Compound	System	Functional	Remark	Substitution energy [eV]
Föppl-structure LiO	magnesium at the lithium position (site 2 of 2), substitution level 1/16	DFT-LDA	doubtful: it includes the strain energy of another functional's geometry	0.14